DFT results

Crystal  Symmetry  Theory  Bulk modulus [GPa]
Ag7Sn3  C2/m  r²SCAN  82
HfTa2Al2  P4/mbm  PBEsol  161
MgCdZnTe3  Cm  PBEsol  42
Cr3FeCo8  Cm  MEAM (force field)  202
ordered Hf0.5Zr0.5Ta0.75Nb0.25Sn  C2  PET-OMat-S (machine-learned potential)  129
Fe2CoPt5Ni4  P1  EAM (force field)  199
FeNiB  Pnma  PBEsol  268
SrMgNiGa  R3m  PBEsol  43
Mo4Co3  P6/mmm  PET-OMat-S (machine-learned potential)  241
BaMgO2  P3121  HSE06  86
CaMgLa4Zn6  I4/mmm  PET-OMat-S (machine-learned potential)  40
Mo2V3Co  R-3m  r²SCAN  238
Rb2TaCl6  Fm-3m  PBEsol  14
Fe2Rh6B  Fm-3m  PBEsol  247
Cu8Al  I4/mmm  PBEsol  161
Co2NiCu  I-4m2  MACE-MPA-0 (machine-learned potential)  185